Computed values

HSE06-D3(BJ)//r2SCAN+rVV10 gives the reaction O-Ti(C5Me5)(OMe)2* + H2O → O-Ti(C5Me5)(OH)(OMe)* + MeOH (co-reactant's ligand exchange; following O-H* + Ti(C5Me5)(OMe)3 → O-Ti(C5Me5)(OMe)2* + MeOH; the grafted Ti is bonded to one O of the surface) on (101) face of α-cristobalite (SiO2) bearing 4.9 single silanols (≡Si–OH) per square nanometre (periodic cell with a 1.63 nm² cross section) (remark: not checked against measurements) an adsorption energy E_ads of the reactant (negative = exothermic) of -0.72 eV, a reaction energy with reactants and products at infinite separation of 0.14 eV, a ΔE_rxn (separated reactants → separated products, best site found) of -0.04 eV, a reaction energy ΔE from non-interacting reactants to adsorbed products, desorption not included of 0.09 eV and a volatile by-product desorption energy of 0.05 eV.